Relaxed structures from a DFT study of Fe on Ga's site next to a vacancy of N in GaN (P63mc)

They can include metastable forms and reference structures, such as a clean host or a free molecule. Learned potentials proposed many of the starting structures, and made any amorphous part.

A periodic cell (FeGa149N149, charge +1, net moment 5 μB), relaxed in DD-r2SCAN (18.4% exact exchange):
299
Lattice="15.8551 0 0 -7.9275 13.7309 0 0 0 15.4707" pbc="T T T"
Ga -0.002 1.831 -0.001
Ga 3.166 1.832 0.002
Ga 6.341 1.841 0.004
Ga 9.517 1.832 0.002
Ga 12.685 1.831 -0.001
Ga -1.586 4.574 -0.001
Ga 1.585 4.575 -0.001
Ga 4.756 4.579 0
Ga 7.927 4.579 0
Ga 11.097 4.575 -0.001
Ga -3.172 7.314 0.003
Ga -0.001 7.314 0.003
Ga 3.172 7.322 0
Ga 6.341 7.323 -0.001
Ga 9.511 7.322 0
Ga -4.768 10.065 0.009
Ga 1.596 10.065 0.009
Ga 4.758 10.068 0.001
Ga 7.924 10.068 0.001
Ga -6.345 12.82 0.002
Ga -3.178 12.825 0.001
Ga 0.005 12.825 0.001
Ga 3.172 12.82 0.002
Ga 6.341 12.816 -0.001
N 0 1.83 1.943
N 3.173 1.828 1.942
N 6.341 1.832 1.943
N 9.51 1.828 1.942
N 12.682 1.83 1.943
N -1.586 4.577 1.943
N 1.585 4.576 1.943
N 4.756 4.577 1.943
N 7.927 4.577 1.943
N 11.097 4.576 1.943
N -3.171 7.325 1.943
N -0.001 7.325 1.943
N 3.17 7.323 1.944
N 6.341 7.323 1.943
N 9.513 7.323 1.944
N -4.758 10.069 1.945
N -1.586 10.078 1.928
N 1.586 10.069 1.945
N 4.755 10.07 1.944
N 7.927 10.07 1.944
N -6.338 12.815 1.942
N -3.161 12.81 1.931
N -0.011 12.81 1.931
N 3.166 12.815 1.942
N 6.341 12.815 1.942
Ga 1.584 0.916 2.58
Ga 4.758 0.922 2.58
Ga 7.925 0.922 2.58
Ga 11.099 0.916 2.58
Ga 14.269 0.915 2.578
Ga -0.001 3.661 2.578
Ga 3.171 3.663 2.579
Ga 6.341 3.667 2.58
Ga 9.512 3.663 2.579
Ga 12.683 3.661 2.578
Ga -1.586 6.405 2.581
Ga 1.587 6.406 2.579
Ga 4.757 6.408 2.579
Ga 7.926 6.408 2.579
Ga 11.096 6.406 2.579
Ga -3.179 9.15 2.581
Ga 0.007 9.15 2.581
Ga 3.175 9.151 2.582
Ga 6.341 9.153 2.579
Ga 9.507 9.151 2.582
Ga -4.761 11.896 2.58
Ga -1.586 11.902 2.593
Ga 1.589 11.896 2.58
Ga 4.757 11.899 2.579
Ga 7.926 11.899 2.579
N 1.586 0.915 4.522
N 4.757 0.912 4.52
N 7.926 0.912 4.52
N 11.097 0.915 4.522
N 14.269 0.915 4.522
N -0.001 3.661 4.522
N 3.171 3.66 4.522
N 6.341 3.66 4.523
N 9.512 3.66 4.522
N 12.683 3.661 4.522
N -1.586 6.408 4.523
N 1.584 6.408 4.522
N 4.756 6.408 4.522
N 7.927 6.408 4.522
N 11.098 6.408 4.522
N -3.17 9.155 4.521
N -0.003 9.155 4.521
N 3.169 9.155 4.524
N 6.341 9.154 4.522
N 9.513 9.155 4.524
N -4.754 11.901 4.52
N -1.586 11.9 4.526
N 1.581 11.901 4.52
N 4.755 11.9 4.522
N 7.928 11.9 4.522
Ga -0.001 1.831 5.156
Ga 3.169 1.831 5.157
Ga 6.341 1.831 5.158
Ga 9.513 1.831 5.157
Ga 12.684 1.831 5.156
Ga -1.586 4.576 5.156
Ga 1.584 4.576 5.156
Ga 4.755 4.577 5.157
Ga 7.927 4.577 5.157
Ga 11.098 4.576 5.156
Ga -3.172 7.321 5.158
Ga -0.001 7.321 5.158
Ga 3.171 7.322 5.157
Ga 6.341 7.323 5.156
Ga 9.512 7.322 5.157
Ga -4.758 10.069 5.158
Ga -1.586 10.067 5.161
Ga 1.585 10.069 5.158
Ga 4.757 10.07 5.157
Ga 7.926 10.07 5.157
Ga -6.343 12.816 5.157
Ga -3.173 12.816 5.163
Ga 0.001 12.816 5.163
Ga 3.171 12.816 5.157
Ga 6.341 12.816 5.156
N 0 1.831 7.101
N 3.171 1.83 7.102
N 6.341 1.83 7.103
N 9.511 1.83 7.102
N 12.683 1.831 7.101
N -1.586 4.577 7.101
N 1.585 4.577 7.101
N 4.756 4.577 7.101
N 7.927 4.577 7.101
N 11.098 4.577 7.101
N -3.171 7.325 7.103
N -0.001 7.325 7.103
N 3.17 7.323 7.101
N 6.341 7.323 7.101
N 9.513 7.323 7.101
N -4.756 10.07 7.104
N -1.586 10.07 7.106
N 1.583 10.07 7.103
N 4.756 10.07 7.101
N 7.927 10.07 7.101
N -6.341 12.815 7.102
N -3.171 12.815 7.106
N -0.001 12.815 7.106
N 3.169 12.815 7.102
N 6.341 12.815 7.101
Ga 1.584 0.916 7.734
Ga 4.755 0.917 7.736
Ga 7.927 0.917 7.736
Ga 11.099 0.916 7.734
Ga 14.269 0.915 7.734
Ga -0.001 3.661 7.734
Ga 3.17 3.663 7.734
Ga 6.341 3.664 7.733
Ga 9.512 3.663 7.734
Ga 12.683 3.661 7.734
Ga -1.586 6.407 7.734
Ga 1.586 6.407 7.734
Ga 4.756 6.408 7.734
Ga 7.926 6.408 7.734
Ga 11.097 6.407 7.734
Ga -3.172 9.153 7.737
Ga 0 9.153 7.737
Ga 3.172 9.153 7.734
Ga 6.341 9.154 7.734
Ga 9.511 9.153 7.734
Ga -4.759 11.9 7.736
Ga -1.586 11.9 7.736
Ga 1.587 11.9 7.736
Ga 4.757 11.9 7.734
Ga 7.926 11.9 7.734
N 1.585 0.915 9.68
N 4.756 0.915 9.685
N 7.927 0.915 9.685
N 11.098 0.915 9.68
N 14.269 0.915 9.679
N -0.001 3.662 9.679
N 3.17 3.662 9.679
N 6.341 3.662 9.679
N 9.512 3.662 9.679
N 12.683 3.662 9.679
N -1.586 6.408 9.68
N 1.585 6.408 9.68
N 4.756 6.408 9.679
N 7.927 6.408 9.679
N 11.098 6.408 9.68
N -3.17 9.156 9.688
N -0.003 9.156 9.688
N 3.17 9.154 9.68
N 6.341 9.154 9.679
N 9.513 9.154 9.68
N -4.756 11.901 9.686
N -1.586 11.901 9.69
N 1.583 11.901 9.686
N 4.755 11.9 9.68
N 7.927 11.9 9.68
Ga -0.002 1.831 10.311
Ga 3.167 1.834 10.311
Ga 6.341 1.836 10.31
Ga 9.515 1.834 10.311
Ga 12.684 1.831 10.311
Ga -1.586 4.575 10.311
Ga 1.584 4.577 10.311
Ga 4.755 4.579 10.311
Ga 7.927 4.579 10.311
Ga 11.098 4.577 10.311
Ga -3.172 7.319 10.311
Ga -0.001 7.319 10.311
Ga 3.171 7.323 10.311
Ga 6.341 7.324 10.311
Ga 9.512 7.323 10.311
Ga -4.761 10.068 10.311
Ga -1.586 10.069 10.308
Ga 1.589 10.068 10.311
Ga 4.757 10.069 10.311
Ga 7.926 10.069 10.311
Ga -6.346 12.817 10.312
Ga -3.174 12.818 10.305
Ga 0.002 12.818 10.305
Ga 3.173 12.817 10.312
Ga 6.341 12.816 10.311
N 0 1.83 12.257
N 3.171 1.83 12.259
N 6.341 1.833 12.258
N 9.512 1.83 12.259
N 12.683 1.83 12.257
N -1.586 4.577 12.258
N 1.584 4.577 12.258
N 4.755 4.578 12.257
N 7.927 4.578 12.257
N 11.098 4.577 12.258
N -3.17 7.324 12.259
N -0.002 7.324 12.259
N 3.17 7.324 12.258
N 6.341 7.324 12.257
N 9.513 7.324 12.258
N -4.758 10.07 12.26
N -1.586 10.078 12.285
N 1.586 10.07 12.259
N 4.756 10.07 12.257
N 7.927 10.07 12.257
N -6.34 12.815 12.26
N -3.168 12.816 12.275
N -0.004 12.816 12.275
N 3.168 12.815 12.26
N 6.341 12.816 12.258
Ga -1.586 11.909 12.85
Ga 1.583 0.917 12.89
Ga 4.756 0.928 12.886
Ga 7.927 0.928 12.886
Ga 11.1 0.917 12.89
Ga 14.269 0.916 12.89
Ga -0.001 3.661 12.89
Ga 3.17 3.664 12.889
Ga 6.341 3.668 12.889
Ga 9.513 3.664 12.889
Ga 12.683 3.661 12.89
Ga -1.586 6.404 12.89
Ga 1.587 6.406 12.89
Ga 4.756 6.409 12.89
Ga 7.926 6.409 12.89
Ga 11.096 6.406 12.89
Ga -3.183 9.147 12.885
Ga 0.011 9.147 12.885
Ga 3.175 9.152 12.89
Ga 6.341 9.154 12.89
Ga 9.507 9.152 12.89
Ga -4.765 11.896 12.887
Ga 1.593 11.896 12.887
Ga 4.757 11.9 12.889
Ga 7.925 11.899 12.889
N 1.589 0.914 14.835
N 4.768 0.904 14.834
N 7.915 0.904 14.834
N 11.094 0.914 14.835
N 14.269 0.914 14.835
N 0 3.661 14.835
N 3.174 3.657 14.835
N 6.341 3.661 14.835
N 9.509 3.657 14.835
N 12.683 3.661 14.835
N -1.586 6.41 14.836
N 1.584 6.409 14.836
N 4.756 6.408 14.835
N 7.927 6.408 14.835
N 11.098 6.409 14.836
N -3.172 9.165 14.835
N 0 9.165 14.835
N 3.17 9.155 14.836
N 6.341 9.154 14.835
N 9.512 9.155 14.836
N -4.736 11.896 14.835
N 1.563 11.896 14.835
N 4.75 11.9 14.836
N 7.933 11.9 14.836
Fe -1.586 10.065 15.463

A periodic cell (FeGa149N149, net moment 4 μB), relaxed in DD-r2SCAN (18.4% exact exchange):
299
Lattice="15.8551 0 0 -7.9275 13.7309 0 0 0 15.4707" pbc="T T T"
Ga 9.511 1.833 -0.001
Ga 4.757 10.067 -0.001
Fe -0.02 1.822 0.129
N 3.147 1.832 1.942
N 6.334 1.831 1.945
N 9.516 1.831 1.947
N 12.7 1.834 1.949
N -1.589 4.569 1.943
N 1.574 4.556 1.942
N 4.753 4.575 1.943
N 7.925 4.576 1.944
N 11.096 4.577 1.944
N -3.171 7.321 1.945
N -0.001 7.321 1.942
N 3.167 7.317 1.946
N 6.34 7.322 1.944
N 9.512 7.323 1.944
N -4.759 10.071 1.945
N -1.587 10.069 1.944
N 1.586 10.069 1.944
N 4.758 10.072 1.947
N 7.926 10.068 1.944
N -6.351 12.818 1.943
N -3.174 12.816 1.942
N 0 12.816 1.944
N 3.173 12.817 1.945
N 6.353 12.829 1.949
Ga 1.54 0.927 2.536
Ga -0.014 3.619 2.538
Ga 4.746 0.913 2.576
Ga 7.924 0.916 2.578
Ga 11.099 0.913 2.581
Ga 14.279 0.922 2.58
Ga 3.169 3.661 2.574
Ga 6.339 3.662 2.577
Ga 9.51 3.663 2.579
Ga 12.678 3.667 2.578
Ga -1.583 6.407 2.577
Ga 1.577 6.4 2.576
Ga 4.755 6.406 2.577
Ga 7.926 6.407 2.578
Ga 11.097 6.408 2.578
Ga -3.172 9.154 2.577
Ga -0.001 9.153 2.576
Ga 3.169 9.152 2.578
Ga 6.341 9.152 2.579
Ga 9.512 9.153 2.578
Ga -4.757 11.904 2.577
Ga -1.587 11.901 2.576
Ga 1.585 11.9 2.577
Ga 4.755 11.903 2.581
Ga 7.929 11.894 2.578
N 1.569 0.92 4.491
N 4.751 0.915 4.519
N 7.925 0.915 4.523
N 11.099 0.915 4.524
N 14.275 0.919 4.513
N -0.005 3.646 4.492
N 3.169 3.661 4.518
N 6.34 3.661 4.522
N 9.511 3.661 4.523
N 12.68 3.662 4.521
N -1.586 6.405 4.521
N 1.582 6.404 4.519
N 4.755 6.407 4.522
N 7.926 6.407 4.523
N 11.097 6.408 4.523
N -3.172 9.154 4.522
N -0.001 9.153 4.521
N 3.17 9.153 4.523
N 6.341 9.153 4.523
N 9.512 9.154 4.523
N -4.759 11.902 4.521
N -1.587 11.9 4.521
N 1.585 11.9 4.523
N 4.756 11.902 4.523
N 7.925 11.898 4.521
Ga 3.163 1.83 5.143
Ga -1.587 4.574 5.147
Ga 1.581 4.572 5.144
Ga -6.346 12.818 5.146
Ga 0 1.831 5.163
Ga 6.338 1.831 5.155
Ga 9.511 1.831 5.157
Ga 12.681 1.835 5.156
Ga 4.754 4.576 5.156
Ga 7.925 4.577 5.157
Ga 11.095 4.578 5.158
Ga -3.172 7.323 5.156
Ga -0.001 7.323 5.156
Ga 3.168 7.321 5.155
Ga 6.34 7.322 5.157
Ga 9.512 7.323 5.157
Ga -4.758 10.07 5.156
Ga -1.586 10.069 5.156
Ga 1.584 10.069 5.156
Ga 4.755 10.068 5.157
Ga 7.927 10.067 5.158
Ga -3.173 12.815 5.156
Ga -0.002 12.815 5.156
Ga 3.169 12.815 5.159
Ga 6.343 12.811 5.155
N -0.001 1.831 7.1
N 3.165 1.829 7.09
N 6.34 1.83 7.099
N 9.513 1.83 7.101
N 12.686 1.83 7.098
N -1.584 4.574 7.093
N 1.58 4.574 7.09
N 4.754 4.576 7.099
N 7.926 4.577 7.101
N 11.099 4.576 7.102
N -3.171 7.322 7.1
N -0.001 7.323 7.1
N 3.169 7.322 7.099
N 6.341 7.323 7.101
N 9.512 7.323 7.101
N -4.758 10.07 7.1
N -1.586 10.069 7.1
N 1.585 10.069 7.101
N 4.756 10.07 7.101
N 7.927 10.071 7.102
N -6.344 12.819 7.092
N -3.172 12.816 7.099
N -0.001 12.815 7.101
N 3.171 12.816 7.103
N 6.342 12.818 7.098
Ga 1.584 0.915 7.738
Ga 4.752 0.916 7.732
Ga 7.926 0.915 7.735
Ga 11.099 0.916 7.737
Ga 14.269 0.916 7.74
Ga -0.001 3.661 7.738
Ga 3.167 3.66 7.73
Ga 6.34 3.661 7.734
Ga 9.512 3.661 7.736
Ga 12.685 3.661 7.735
Ga -1.586 6.405 7.733
Ga 1.584 6.405 7.732
Ga 4.755 6.407 7.734
Ga 7.926 6.408 7.735
Ga 11.098 6.408 7.735
Ga -3.172 9.154 7.734
Ga -0.001 9.153 7.735
Ga 3.17 9.153 7.735
Ga 6.341 9.154 7.736
Ga 9.512 9.154 7.735
Ga -4.759 11.902 7.733
Ga -1.587 11.9 7.735
Ga 1.585 11.9 7.736
Ga 4.757 11.901 7.737
Ga 7.928 11.902 7.735
N 1.584 0.917 9.68
N 4.754 0.917 9.677
N 7.927 0.916 9.679
N 11.101 0.917 9.682
N 14.271 0.917 9.682
N 0 3.66 9.68
N 3.169 3.661 9.675
N 6.341 3.662 9.678
N 9.513 3.662 9.68
N 12.686 3.66 9.68
N -1.586 6.405 9.678
N 1.585 6.406 9.677
N 4.756 6.408 9.678
N 7.927 6.408 9.679
N 11.098 6.408 9.679
N -3.172 9.154 9.679
N 0 9.154 9.679
N 3.171 9.154 9.679
N 6.342 9.155 9.68
N 9.512 9.155 9.679
N -4.759 11.902 9.678
N -1.586 11.901 9.679
N 1.586 11.901 9.681
N 4.758 11.902 9.681
N 7.927 11.903 9.68
Ga 0 1.831 10.327
Ga 3.168 1.831 10.318
Ga 6.34 1.831 10.312
Ga 9.513 1.831 10.314
Ga 12.687 1.83 10.322
Ga -1.583 4.575 10.32
Ga 1.584 4.575 10.318
Ga 4.754 4.576 10.311
Ga 7.927 4.577 10.313
Ga 11.1 4.576 10.314
Ga -3.17 7.323 10.313
Ga 0 7.322 10.313
Ga 3.17 7.322 10.312
Ga 6.341 7.323 10.313
Ga 9.513 7.324 10.313
Ga -4.757 10.071 10.313
Ga -1.586 10.069 10.313
Ga 1.585 10.069 10.314
Ga 4.757 10.07 10.314
Ga 7.927 10.071 10.314
Ga -6.343 12.819 10.319
Ga -3.173 12.817 10.313
Ga -0.001 12.816 10.314
Ga 3.172 12.816 10.316
Ga 6.343 12.819 10.322
N 0 1.831 12.268
N 3.171 1.832 12.259
N 6.343 1.831 12.256
N 9.514 1.831 12.259
N 12.688 1.83 12.266
N -1.583 4.576 12.262
N 1.586 4.577 12.259
N 4.758 4.578 12.256
N 7.928 4.578 12.257
N 11.099 4.577 12.258
N -3.171 7.323 12.257
N 0 7.323 12.258
N 3.172 7.324 12.256
N 6.342 7.324 12.257
N 9.513 7.324 12.258
N -4.756 10.07 12.257
N -1.585 10.07 12.258
N 1.586 10.07 12.259
N 4.757 10.071 12.259
N 7.928 10.07 12.258
N -6.342 12.819 12.261
N -3.171 12.816 12.258
N 0 12.816 12.259
N 3.172 12.816 12.261
N 6.343 12.82 12.266
Ga 1.583 0.92 12.922
Ga 4.755 0.917 12.892
Ga 7.928 0.916 12.891
Ga 11.101 0.917 12.895
Ga 14.278 0.92 12.923
Ga 0.003 3.657 12.921
Ga 3.171 3.662 12.892
Ga 6.342 3.662 12.89
Ga 9.514 3.662 12.891
Ga 12.686 3.662 12.894
Ga -1.585 6.406 12.893
Ga 1.586 6.407 12.892
Ga 4.757 6.408 12.89
Ga 7.928 6.408 12.891
Ga 11.099 6.408 12.891
Ga -3.171 9.154 12.891
Ga 0 9.154 12.891
Ga 3.172 9.154 12.891
Ga 6.343 9.155 12.891
Ga 9.514 9.155 12.891
Ga -4.758 11.902 12.893
Ga -1.586 11.901 12.891
Ga 1.586 11.901 12.892
Ga 4.759 11.902 12.895
Ga 7.929 11.902 12.894
N 1.625 0.903 14.849
N 4.771 0.917 14.837
N 7.929 0.916 14.837
N 11.09 0.917 14.841
N 0.009 3.703 14.85
N 3.178 3.666 14.836
N 6.345 3.663 14.836
N 9.513 3.663 14.837
N 12.683 3.664 14.839
N -1.591 6.416 14.838
N 1.593 6.42 14.837
N 4.759 6.41 14.836
N 7.928 6.408 14.836
N 11.097 6.409 14.836
N -3.171 9.154 14.837
N 0 9.155 14.837
N 3.172 9.155 14.837
N 6.343 9.154 14.837
N 9.513 9.153 14.836
N -4.752 11.892 14.838
N -1.584 11.9 14.837
N 1.586 11.901 14.838
N 4.753 11.893 14.841
N 7.929 11.898 14.839
N 14.241 0.899 14.865
Ga 3.175 1.829 15.459
Ga 6.346 1.832 15.469
Ga 12.681 1.832 15.466
Ga -1.576 4.578 15.461
Ga 1.586 4.582 15.459
Ga 4.758 4.578 15.466
Ga 7.928 4.578 15.469
Ga 11.099 4.579 15.468
Ga -3.172 7.325 15.469
Ga 0 7.322 15.465
Ga 3.174 7.326 15.469
Ga 6.343 7.324 15.469
Ga 9.513 7.323 15.469
Ga -4.756 10.068 15.469
Ga -1.586 10.07 15.468
Ga 1.586 10.069 15.469
Ga 7.929 10.07 15.467
Ga -6.337 12.824 15.461
Ga -3.172 12.817 15.465
Ga 0 12.816 15.468
Ga 3.172 12.816 15.468
Ga 6.341 12.813 15.465

A periodic cell (FeGa149N149, charge -1, net moment 3 μB), relaxed in DD-r2SCAN (18.4% exact exchange):
299
Lattice="15.8551 0 0 -7.9275 13.7309 0 0 0 15.4707" pbc="T T T"
Ga 3.162 1.826 -0.001
Ga 6.341 1.831 0
Ga 9.512 1.831 0
Ga 12.692 1.826 -0.001
Ga -1.578 4.572 -0.001
Ga 1.576 4.572 -0.001
Ga 4.754 4.576 -0.001
Ga 7.927 4.577 -0.001
Ga 11.1 4.576 -0.001
Ga -3.172 7.323 0
Ga 3.17 7.323 0
Ga 6.341 7.323 -0.001
Ga 9.513 7.323 -0.001
Ga -4.757 10.069 0
Ga 4.756 10.069 0
Ga 7.927 10.072 -0.001
Ga -6.343 12.825 -0.001
Ga 6.341 12.825 -0.001
Fe -0.001 1.831 0.467
N 3.186 1.837 1.945
N 6.344 1.83 1.946
N 9.51 1.831 1.946
N 12.667 1.837 1.945
N -1.6 4.588 1.945
N 1.598 4.588 1.945
N 4.762 4.581 1.944
N 7.927 4.577 1.945
N 11.091 4.581 1.944
N -3.173 7.326 1.946
N -0.001 7.326 1.943
N 3.171 7.325 1.946
N 6.342 7.323 1.945
N 9.512 7.323 1.945
N -4.756 10.068 1.946
N -1.586 10.07 1.945
N 1.585 10.07 1.945
N 4.754 10.068 1.946
N 7.927 10.062 1.944
N -6.34 12.799 1.945
N -3.169 12.814 1.943
N -0.001 12.815 1.945
N 3.168 12.814 1.943
N 6.339 12.799 1.945
Ga 1.515 0.956 2.464
Ga 14.339 0.956 2.464
Ga -0.001 3.581 2.464
Ga 4.752 0.914 2.577
Ga 7.927 0.916 2.578
Ga 11.102 0.914 2.577
Ga 3.172 3.663 2.569
Ga 6.341 3.661 2.577
Ga 9.513 3.661 2.577
Ga 12.682 3.663 2.569
Ga -1.583 6.405 2.577
Ga 1.581 6.405 2.577
Ga 4.755 6.408 2.577
Ga 7.927 6.408 2.577
Ga 11.099 6.408 2.577
Ga -3.172 9.154 2.578
Ga -0.001 9.153 2.576
Ga 3.171 9.154 2.578
Ga 6.341 9.155 2.577
Ga 9.513 9.155 2.577
Ga -4.758 11.904 2.577
Ga -1.587 11.901 2.576
Ga 1.585 11.901 2.576
Ga 4.756 11.904 2.577
Ga 7.927 11.898 2.569
N 1.571 0.923 4.458
N 4.756 0.913 4.523
N 7.927 0.916 4.525
N 11.098 0.913 4.523
N 14.282 0.923 4.458
N -0.001 3.646 4.458
N 3.173 3.663 4.516
N 6.341 3.662 4.524
N 9.512 3.662 4.524
N 12.68 3.663 4.516
N -1.585 6.409 4.523
N 1.583 6.409 4.523
N 4.756 6.408 4.524
N 7.927 6.408 4.524
N 11.098 6.408 4.524
N -3.172 9.154 4.525
N -0.001 9.154 4.524
N 3.17 9.154 4.525
N 6.341 9.154 4.524
N 9.512 9.154 4.524
N -4.755 11.901 4.523
N -1.586 11.9 4.524
N 1.584 11.9 4.524
N 4.754 11.901 4.523
N 7.927 11.897 4.516
Ga -0.001 1.831 5.126
Ga 3.155 1.827 5.125
Ga 12.698 1.827 5.125
Ga -1.575 4.566 5.125
Ga 1.574 4.566 5.125
Ga -6.347 12.831 5.125
Ga 6.345 12.831 5.125
Ga 6.338 1.83 5.156
Ga 9.515 1.83 5.156
Ga 4.753 4.575 5.155
Ga 7.927 4.576 5.156
Ga 11.101 4.575 5.155
Ga -3.17 7.321 5.156
Ga -0.001 7.322 5.156
Ga 3.168 7.321 5.156
Ga 6.341 7.324 5.156
Ga 9.513 7.324 5.156
Ga -4.758 10.072 5.156
Ga -1.586 10.069 5.156
Ga 1.585 10.069 5.156
Ga 4.757 10.072 5.156
Ga 7.927 10.073 5.155
Ga -3.173 12.816 5.156
Ga -0.001 12.816 5.156
Ga 3.171 12.816 5.156
N -0.001 1.831 7.079
N 3.164 1.828 7.081
N 6.34 1.83 7.102
N 9.514 1.83 7.102
N 12.69 1.828 7.081
N -1.581 4.573 7.081
N 1.58 4.573 7.081
N 4.753 4.576 7.101
N 7.927 4.577 7.102
N 11.1 4.576 7.101
N -3.171 7.322 7.102
N -0.001 7.323 7.102
N 3.169 7.322 7.102
N 6.341 7.323 7.102
N 9.513 7.323 7.102
N -4.757 10.071 7.102
N -1.586 10.07 7.102
N 1.585 10.07 7.102
N 4.756 10.071 7.102
N 7.927 10.072 7.101
N -6.344 12.822 7.081
N -3.172 12.816 7.102
N -0.001 12.815 7.102
N 3.171 12.816 7.102
N 6.342 12.822 7.081
Ga 1.58 0.918 7.728
Ga 4.748 0.919 7.73
Ga 7.927 0.916 7.735
Ga 11.106 0.919 7.73
Ga 14.273 0.918 7.728
Ga -0.001 3.657 7.728
Ga 3.162 3.657 7.726
Ga 6.339 3.661 7.735
Ga 9.514 3.661 7.735
Ga 12.691 3.657 7.726
Ga -1.585 6.399 7.73
Ga 1.583 6.399 7.73
Ga 4.755 6.406 7.735
Ga 7.927 6.408 7.735
Ga 11.099 6.406 7.735
Ga -3.172 9.154 7.735
Ga -0.001 9.152 7.736
Ga 3.171 9.154 7.735
Ga 6.342 9.156 7.735
Ga 9.512 9.156 7.735
Ga -4.764 11.906 7.73
Ga -1.588 11.901 7.736
Ga 1.586 11.901 7.736
Ga 4.763 11.906 7.73
Ga 7.927 11.909 7.726
N 1.581 0.918 9.673
N 4.75 0.918 9.678
N 7.927 0.916 9.679
N 11.104 0.918 9.678
N 14.273 0.918 9.673
N -0.001 3.657 9.673
N 3.165 3.659 9.676
N 6.34 3.662 9.679
N 9.513 3.662 9.679
N 12.689 3.658 9.676
N -1.586 6.401 9.678
N 1.584 6.401 9.678
N 4.756 6.407 9.679
N 7.927 6.408 9.68
N 11.098 6.407 9.679
N -3.172 9.154 9.679
N -0.001 9.153 9.68
N 3.171 9.154 9.679
N 6.342 9.155 9.679
N 9.512 9.155 9.679
N -4.763 11.904 9.678
N -1.587 11.901 9.68
N 1.586 11.901 9.68
N 4.761 11.904 9.678
N 7.927 11.907 9.676
Ga -0.001 1.831 10.333
Ga 3.16 1.828 10.326
Ga 6.338 1.83 10.313
Ga 9.516 1.83 10.313
Ga 12.694 1.828 10.326
Ga -1.579 4.569 10.326
Ga 1.577 4.569 10.326
Ga 4.75 4.574 10.312
Ga 7.927 4.576 10.314
Ga 11.103 4.574 10.312
Ga -3.169 7.32 10.313
Ga -0.001 7.319 10.313
Ga 3.168 7.32 10.313
Ga 6.341 7.324 10.314
Ga 9.513 7.324 10.314
Ga -4.758 10.073 10.313
Ga -1.587 10.069 10.315
Ga 1.585 10.069 10.315
Ga 4.757 10.073 10.313
Ga 7.927 10.076 10.312
Ga -6.346 12.826 10.326
Ga -3.176 12.818 10.313
Ga -0.001 12.816 10.315
Ga 3.174 12.818 10.313
Ga 6.345 12.826 10.326
N -0.001 1.831 12.268
N 3.159 1.827 12.269
N 6.34 1.83 12.256
N 9.514 1.83 12.256
N 12.695 1.827 12.269
N -1.577 4.569 12.269
N 1.576 4.569 12.269
N 4.754 4.576 12.256
N 7.927 4.577 12.258
N 11.099 4.576 12.256
N -3.17 7.322 12.256
N -0.001 7.322 12.257
N 3.169 7.322 12.256
N 6.341 7.323 12.258
N 9.513 7.323 12.258
N -4.757 10.071 12.256
N -1.586 10.069 12.258
N 1.585 10.069 12.258
N 4.756 10.071 12.256
N 7.927 10.071 12.256
N -6.345 12.828 12.269
N -3.172 12.816 12.257
N -0.001 12.816 12.258
N 3.171 12.816 12.257
N 6.344 12.828 12.269
Ga 4.748 0.917 12.896
Ga 7.927 0.917 12.892
Ga 11.106 0.917 12.896
Ga 3.166 3.659 12.899
Ga 6.339 3.661 12.892
Ga 9.515 3.661 12.892
Ga 12.688 3.659 12.899
Ga -1.584 6.4 12.896
Ga 1.583 6.4 12.896
Ga 4.754 6.406 12.892
Ga 7.927 6.408 12.892
Ga 11.1 6.406 12.892
Ga -3.173 9.153 12.892
Ga -0.001 9.151 12.893
Ga 3.172 9.153 12.892
Ga 6.342 9.156 12.892
Ga 9.512 9.156 12.892
Ga -4.763 11.906 12.896
Ga -1.588 11.901 12.893
Ga 1.587 11.901 12.893
Ga 4.761 11.906 12.896
Ga 7.927 11.906 12.899
Ga 1.561 0.929 12.97
Ga 14.293 0.929 12.97
Ga -0.001 3.634 12.97
N 4.767 0.916 14.837
N 7.927 0.916 14.836
N 11.087 0.916 14.837
N 3.177 3.665 14.838
N 6.343 3.663 14.836
N 9.51 3.663 14.836
N 12.677 3.665 14.838
N -1.592 6.418 14.837
N 1.591 6.418 14.837
N 4.758 6.409 14.836
N 7.927 6.408 14.837
N 11.096 6.409 14.836
N -3.172 9.154 14.836
N -0.001 9.155 14.837
N 3.171 9.154 14.836
N 6.341 9.152 14.836
N 9.513 9.152 14.836
N -4.752 11.89 14.837
N -1.585 11.9 14.837
N 1.584 11.9 14.837
N 4.75 11.89 14.837
N 7.927 11.893 14.838
N 1.593 0.911 14.895
N 14.261 0.911 14.895
N -0.001 3.671 14.895
Ga -0.001 7.319 15.467
Ga -1.587 10.069 15.469
Ga 1.585 10.069 15.469
Ga -3.175 12.818 15.467
Ga -0.001 12.816 15.469
Ga 3.174 12.818 15.467
